When ThCr2Si2-type LaCo2Si2(001) [I4/mmm] is calculated with RPBE, the RPBE energy barrier for dissociative chemisorption of NH3(g) is 0.30 eV, the dissociation barrier of adsorbed NH3 (RPBE) is 0.76 eV, the RPBE transition-state energy for NH3 dissociation is 0.30 eV, the adsorption energy of intact NH3 (RPBE) is -0.46 eV and the RPBE dissociative adsorption energy of NH3 (adjacent fragments) is -0.57 eV. When the (101) surface of LiLaGe [Pnma] is calculated with RPBE, the RPBE energy barrier for dissociative chemisorption of NH3(g) is 0.16 eV, the dissociation barrier of adsorbed NH3 (RPBE) is 0.79 eV, the RPBE transition-state energy for NH3 dissociation is 0.16 eV, the adsorption energy of intact NH3 (RPBE) is -0.63 eV and the RPBE dissociative adsorption energy of NH3 (adjacent fragments) is -1.32 eV.